{"compound": "TiSnPt2S8", "space_group": "C2/m", "method": "PET-OMAD-S+D3(BJ) (machine-learned potential)", "G_VRH [GPa]": 28.86, "Hill-averaged Young's modulus [GPa]": 72.95, "VRH Poisson's ratio": 0.264, "longitudinal sound velocity vl (polycrystalline) [km s⁻¹]": 3.893, "S-wave velocity of the polycrystalline material [km s⁻¹]": 2.205, "elastic Debye temperature θD [K]": 273.8}
{"compound": "AlGeP", "space_group": "P3m1", "method": "PET-OMat-S (machine-learned potential)", "G_VRH [GPa]": 46.25, "Hill-averaged Young's modulus [GPa]": 114.3, "elastic constant C11 [GPa]": 141.2, "elastic constant C12 [GPa]": 43.03, "elastic constant C13 [GPa]": 32.44, "elastic constant C33 [GPa]": 152.0}
{"compound": "K2Se5", "space_group": "C2/m", "method": "r²SCAN", "G_VRH [GPa]": 10.68, "Hill-averaged Young's modulus [GPa]": 27.21, "VRH Poisson's ratio": 0.274, "longitudinal sound velocity vl (polycrystalline) [km s⁻¹]": 2.986, "S-wave velocity of the polycrystalline material [km s⁻¹]": 1.667}
{"compound": "BaF6NaNi", "space_group": "C2", "method": "MACE-MPA-0 (machine-learned potential)", "remark": "doubtful", "G_VRH [GPa]": 17.43, "Hill-averaged Young's modulus [GPa]": 45.69, "VRH Poisson's ratio": 0.311, "longitudinal sound velocity vl (polycrystalline) [km s⁻¹]": 4.182, "S-wave velocity of the polycrystalline material [km s⁻¹]": 2.192, "elastic Debye temperature θD [K]": 284.2}
{"compound": "O6PdPt2Sr", "space_group": "Cmmm", "method": "r²SCAN", "G_VRH [GPa]": 60.98, "Hill-averaged Young's modulus [GPa]": 165.7, "VRH Poisson's ratio": 0.358, "longitudinal sound velocity vl (polycrystalline) [km s⁻¹]": 5.506, "S-wave velocity of the polycrystalline material [km s⁻¹]": 2.587}
{"compound": "CdNi2Y", "space_group": "P6_3/mmc", "method": "PET-OMat-S (machine-learned potential)", "G_VRH [GPa]": 31.69, "Hill-averaged Young's modulus [GPa]": 85.52, "elastic constant C11 [GPa]": 138.2, "elastic constant C12 [GPa]": 86.42, "elastic constant C13 [GPa]": 69.63, "elastic constant C33 [GPa]": 127.0}
{"compound": "InMn4Ti", "space_group": "F-43m", "method": "PET-OMat-S (machine-learned potential)", "G_VRH [GPa]": 59.62, "Hill-averaged Young's modulus [GPa]": 157.7, "elastic constant C11 [GPa]": 219.3, "elastic constant C12 [GPa]": 112.6, "elastic constant C44 [GPa]": 64.20, "VRH Poisson's ratio": 0.323}
{"compound": "Cs4K2SbP", "space_group": "P-6m2", "method": "r²SCAN", "G_VRH [GPa]": 5.75, "Hill-averaged Young's modulus [GPa]": 14.88, "elastic constant C11 [GPa]": 20.92, "elastic constant C12 [GPa]": 9.98, "elastic constant C13 [GPa]": 6.23}
{"compound": "F6RbU", "space_group": "R-3", "method": "SevenNet-0 (machine-learned potential)", "G_VRH [GPa]": 6.05, "Hill-averaged Young's modulus [GPa]": 15.62, "elastic constant C11 [GPa]": 26.64, "elastic constant C12 [GPa]": 11.83, "elastic constant C13 [GPa]": 3.80, "elastic constant C33 [GPa]": 22.40}
{"compound": "Bi2Ca2SeSr2", "space_group": "I4/mmm", "method": "PET-OMAD-S (machine-learned potential)", "G_VRH [GPa]": 19.90, "Hill-averaged Young's modulus [GPa]": 49.70, "elastic constant C11 [GPa]": 81.29, "elastic constant C12 [GPa]": 5.85, "elastic constant C13 [GPa]": 11.44, "elastic constant C33 [GPa]": 76.63}
{"compound": "Bi2LiNbO6", "space_group": "P2_1/c", "method": "PBEsol", "G_VRH [GPa]": 45.93, "Hill-averaged Young's modulus [GPa]": 119.1, "VRH Poisson's ratio": 0.296, "longitudinal sound velocity vl (polycrystalline) [km s⁻¹]": 4.426, "S-wave velocity of the polycrystalline material [km s⁻¹]": 2.381}
{"compound": "Rh2CoGe", "space_group": "I4/mmm", "method": "SevenNet-l3i5 (machine-learned potential)", "G_VRH [GPa]": 53.01, "Hill-averaged Young's modulus [GPa]": 147.2, "elastic constant C11 [GPa]": 270.1, "elastic constant C12 [GPa]": 171.2, "elastic constant C13 [GPa]": 211.1, "elastic constant C33 [GPa]": 254.2}